Calculated properties

amorphous In-Ga-Zn-O (In:Ga:Zn = 1:4:1), O atom (bonded to 1 In and 3 Ga; to 1 In and 2 Ga without the defect; 2.84 Å from the defect) at interstitial H (charge -1; as H on metal; nearest metals Ga at 1.6 Å, Ga at 1.7 Å, Ga at 2.9 Å, Ga at 3.1 Å and Ga at 3.2 Å); HSE06 on r2SCAN geometries (remark: such values missed their lab check; a learned potential made the glass; usually not the lowest form at this charge); ¹⁷O quadrupole coupling constant (C_Q) 2.39 MHz
amorphous InGaO_x (In/Ga = 2/1), O atom (bonded to 3 In and 1 Ga; 3.05 Å from the defect) at an O vacancy holding one H (charge +1; as H on metal; the missing O was bonded to 3 In and 1 Ga; nearest metals In at 2.1 Å, Ga at 2.1 Å, In at 2.4 Å, In at 2.6 Å and In at 3.3 Å); LAK on r2SCAN geometries (remark: such values missed their lab check; a learned potential made the glass); ¹⁷O quadrupole coupling constant (C_Q) 1.97 MHz
amorphous In-Zn oxide (In:Zn = 5:1), O atom (bonded to 3 In and 1 Zn; 3.97 Å from the defect) at an O vacancy holding one H (charge -1; as H on metal; the missing O was bonded to 3 In; nearest metals In at 1.9 Å, In at 2.0 Å, In at 2.4 Å, In at 2.7 Å and Zn at 4.0 Å); HSE06 on r2SCAN geometries (remark: such values missed their lab check; a learned potential made the glass; the structure isn't a minimum in HSE06; it may ionize in a larger cell; metals trap two of the electrons, and in HSE06 such forms are almost never as stable as charge +1; the sign means little, as η is near 1); ¹⁷O quadrupole coupling constant (C_Q) -1.88 MHz
low-density amorphous InGaZnO4 (5.24 g/cm³), O atom (bonded to 1 In and 3 Zn; 3.22 Å from the defect) at interstitial H (charge +1; as a hydroxyl; nearest metals In at 2.6 Å, In at 2.7 Å, In at 2.7 Å, Zn at 2.7 Å and Zn at 3.6 Å); HSE06 on r2SCAN geometries (remark: such values missed their lab check; a learned potential made the glass; the sign means little, as η is near 1); ¹⁷O quadrupole coupling constant (C_Q) 1.37 MHz
amorphous In-Ga-Zn-O (In:Ga:Zn = 3:1:1), O atom (bonded to 3 In; 3.94 Å from the defect) at an O vacancy (charge +2; the missing O was bonded to 2 In and 2 Zn; nearest metals In at 2.0 Å, Zn at 2.3 Å, Zn at 2.3 Å, In at 3.0 Å and Zn at 3.4 Å); LAK on r2SCAN geometries (remark: such values missed their lab check; a learned potential made the glass; includes a lasting rearrangement of the glass); ¹⁷O quadrupole coupling constant (C_Q) 3.98 MHz
amorphous In-Ga-Zn-O (In:Ga:Zn = 1:3:6), O atom (bonded to 4 Zn at 1.92 to 2.02 Å), defect-free, quenched sample 2; LAK on r2SCAN geometries (remark: such values missed their lab check; a learned potential made the glass); ¹⁷O quadrupole coupling constant (C_Q) 0.73 MHz
amorphous In-Ga-Zn-O (In:Ga:Zn = 10:1:1), O atom (bonded to 4 In; to 3 In without the defect; 2.41 Å from the defect) at interstitial H (charge -1; as H on metal; nearest metals In at 1.9 Å, In at 2.2 Å, In at 2.6 Å, In at 3.2 Å and In at 3.3 Å); HSE06 on r2SCAN geometries (remark: such values missed their lab check; a learned potential made the glass; usually not the lowest form at this charge); ¹⁷O quadrupole coupling constant (C_Q) 2.34 MHz
amorphous In-Ga-Zn-O (In:Ga:Zn = 4:1:1), O atom (neighbours Ga at 1.79 Å (which has 4 O), In at 2.08 Å (5 O), In at 2.17 Å (6 O); 2.7 Å from the defect) at an O vacancy holding one H (charge +1; as H on metal; the missing O was bonded to 2 In and 1 Ga; nearest metals In at 2.0 Å, In at 2.2 Å, Ga at 2.9 Å, In at 3.3 Å and In at 3.9 Å); DFT (r2SCAN) (remark: such values missed their lab check; a learned potential made the glass; includes a lasting rearrangement of the glass); ¹⁷O quadrupole coupling constant (C_Q) -3.85 MHz; η_Q 0.66
amorphous In-Ga-Zn oxide (In:Ga:Zn = 2:2:1), O atom (bonded to 1 In and 2 Zn; 2.73 Å from the defect) at interstitial H (charge -1; as a hydroxyl; nearest metals Ga at 2.4 Å, Zn at 2.4 Å, Ga at 2.6 Å, In at 2.8 Å and Zn at 2.9 Å); HSE06 on r2SCAN geometries (remark: such values missed their lab check; a learned potential made the glass; it may ionize in a larger cell; metals trap two of the electrons, and in HSE06 such forms are almost never as stable as charge +1); ¹⁷O quadrupole coupling constant (C_Q) 5.37 MHz
amorphous In-Ga-Zn-O (In:Ga:Zn = 4:2:3), O atom (neighbours In at 2.05 Å (which has 4 O), In at 2.07 Å (6 O), In at 2.10 Å (5 O); 2.6 Å from the defect) at an O vacancy (charge 0; the missing O was bonded to 1 In, 1 Ga and 1 Zn; nearest metals Ga at 1.5 Å, Zn at 1.6 Å, In at 2.1 Å, In at 3.2 Å and In at 3.4 Å); HSE06 on r2SCAN geometries (remark: such values missed their lab check; a learned potential made the glass); ¹⁷O quadrupole coupling constant (C_Q) 4.99 MHz; η_Q 0.13
amorphous In-Ga-Zn-O (In:Ga:Zn = 2:1:1), O atom (bonded to 1 In, 1 Ga and 2 Zn; 3.26 Å from the defect) at an O vacancy (charge +2; the missing O was bonded to 3 In and 1 Zn; nearest metals In at 2.4 Å, Zn at 2.5 Å, In at 2.6 Å, In at 2.6 Å and In at 3.4 Å); DFT (r2SCAN) (remark: such values missed their lab check; a learned potential made the glass); ¹⁷O quadrupole coupling constant (C_Q) 2.37 MHz; η_Q 0.47
amorphous In-Ga-Zn-O (In:Ga:Zn = 3:1:2), O atom (bonded to 1 In and 3 Zn; to 1 Ga and 3 Zn without the defect; 2.61 Å from the defect) at an O vacancy (charge +2; the missing O was bonded to 1 In, 2 Ga and 1 Zn; nearest metals Zn at 2.0 Å, In at 2.1 Å, Ga at 2.2 Å, Ga at 2.3 Å and In at 3.7 Å); LAK on r2SCAN geometries (remark: such values missed their lab check; a learned potential made the glass; includes a lasting rearrangement of the glass); ¹⁷O quadrupole coupling constant (C_Q) 4.52 MHz
amorphous In-Zn oxide (In:Zn = 2:1), O atom (bonded to 3 In and 1 Zn at 2.01 to 2.50 Å), defect-free, quenched sample 1; HSE06 on r2SCAN geometries (remark: such values missed their lab check; a learned potential made the glass); ¹⁷O quadrupole coupling constant (C_Q) 2.94 MHz
amorphous GaZnO_x (Ga/Zn = 5/1), O atom (bonded to 3 Ga; 2.08 Å from the defect) at interstitial H (charge -1; as a hydroxyl; nearest metals Ga at 2.6 Å, Zn at 2.7 Å, Ga at 3.1 Å, Ga at 3.2 Å and Ga at 3.3 Å); LAK on r2SCAN geometries (remark: such values missed their lab check; a learned potential made the glass; metals trap two of the electrons, and in HSE06 such forms are almost never as stable as charge +1; includes a lasting rearrangement of the glass); ¹⁷O quadrupole coupling constant (C_Q) 2.66 MHz
amorphous In-Ga-Zn oxide (In:Ga:Zn = 5:1:3), O atom (bonded to 3 In and 1 Zn; 2.94 Å from the defect) at an O vacancy holding two H (charge +2; as one H on metal and a hydroxyl; the missing O was bonded to 2 In and 1 Zn; nearest metals In at 2.0 Å, In at 2.1 Å, Zn at 2.3 Å, In at 3.2 Å and Zn at 3.3 Å); DFT (r2SCAN) (remark: such values missed their lab check; a learned potential made the glass); ¹⁷O quadrupole coupling constant (C_Q) 1.84 MHz; η_Q 0.73
amorphous In-Ga oxide (In:Ga = 1:2), O atom (bonded to 1 In and 2 Ga; 3.62 Å from the defect) at interstitial H (charge -1; as H on metal; nearest metals In at 1.8 Å, Ga at 2.1 Å, Ga at 3.1 Å, Ga at 3.4 Å and Ga at 3.7 Å); LAK on r2SCAN geometries (remark: such values missed their lab check; a learned potential made the glass; usually not the lowest form at this charge); ¹⁷O quadrupole coupling constant (C_Q) 4.41 MHz
amorphous Ga-Zn oxide (Ga:Zn = 1:5), O atom (bonded to 4 Zn; 2.81 Å from the defect) at an O vacancy holding one H (charge +1; as H on metal; the missing O was bonded to 4 Zn; nearest metals Zn at 1.7 Å, Zn at 2.1 Å, Zn at 2.7 Å, Zn at 2.7 Å and Ga at 3.2 Å); DFT (r2SCAN) (remark: such values missed their lab check; a learned potential made the glass); ¹⁷O quadrupole coupling constant (C_Q) 4.92 MHz; η_Q 0.06
amorphous In-Ga-Zn-O (In:Ga:Zn = 1:1:4), O atom (of a hydroxyl; neighbours Zn at 2.02 Å (which has 4 O), Zn at 2.27 Å (5 O), In at 2.30 Å (6 O); H at 0.972 Å; 0.97 Å from the defect) at interstitial H (charge -1; as a hydroxyl; nearest metals Zn at 2.5 Å, In at 2.5 Å, Zn at 2.6 Å, Zn at 2.6 Å and In at 2.7 Å); LAK on r2SCAN geometries (remark: such values missed their lab check; a learned potential made the glass; it may ionize in a larger cell; metals trap two of the electrons, and in HSE06 such forms are almost never as stable as charge +1; includes a lasting rearrangement of the glass); ¹⁷O quadrupole coupling constant (C_Q) -6.21 MHz; η_Q 0.38
amorphous InGaO_x (In/Ga = 3/1), O atom (bonded to 4 In; 3.27 Å from the defect) at an O vacancy holding two H (charge +2; as one H on metal and a hydroxyl; the missing O was bonded to 3 In; nearest metals In at 1.8 Å, In at 2.2 Å, In at 2.3 Å, In at 3.7 Å and In at 3.7 Å); LAK on r2SCAN geometries (remark: such values missed their lab check; a learned potential made the glass; the sign means little, as η is near 1); ¹⁷O quadrupole coupling constant (C_Q) -0.74 MHz
amorphous InGaO_x (In/Ga = 1/5), O atom (bonded to 3 Ga at 1.88 to 1.89 Å), defect-free, quenched sample 1; HSE06 on r2SCAN geometries (remark: such values missed their lab check; a learned potential made the glass); ¹⁷O quadrupole coupling constant (C_Q) 5.73 MHz
amorphous In-Ga-Zn-O (In:Ga:Zn = 2:1:2), O atom (bonded to 3 In and 1 Zn; 2.98 Å from the defect) at interstitial H (charge +1; as a hydroxyl; nearest metals Zn at 2.4 Å, Zn at 2.5 Å, In at 2.8 Å, Ga at 3.0 Å and In at 3.1 Å); HSE06 on r2SCAN geometries (remark: such values missed their lab check; a learned potential made the glass); ¹⁷O quadrupole coupling constant (C_Q) -3.55 MHz
amorphous In-Zn oxide (In:Zn = 1:1), O atom (bonded to 3 In and 1 Zn; 3.63 Å from the defect) at an O vacancy (charge 0; the missing O was bonded to 1 In and 3 Zn; nearest metals In at 1.7 Å, Zn at 1.7 Å, Zn at 1.7 Å, Zn at 2.6 Å and Zn at 3.3 Å); LAK on r2SCAN geometries (remark: such values missed their lab check; a learned potential made the glass); ¹⁷O quadrupole coupling constant (C_Q) -2.71 MHz
amorphous In-Ga-Zn oxide (In:Ga:Zn = 1:1:2), O atom (bonded to 1 In and 2 Ga at 1.83 to 2.21 Å), defect-free, quenched sample 1; r2SCAN with semicore states (remark: such values missed their lab check; a learned potential made the glass); ¹⁷O quadrupole coupling constant (C_Q) 5.78 MHz
amorphous InZnO_x (In/Zn = 1/3), O atom (bonded to 2 In and 2 Zn; 2.63 Å from the defect) at an O vacancy holding one H (charge +1; as H on metal; the missing O was bonded to 1 In and 3 Zn; nearest metals Zn at 1.9 Å, In at 2.1 Å, Zn at 2.3 Å, Zn at 2.8 Å and Zn at 3.2 Å); DFT (r2SCAN) (remark: such values missed their lab check; a learned potential made the glass); ¹⁷O quadrupole coupling constant (C_Q) -1.96 MHz; η_Q 0.68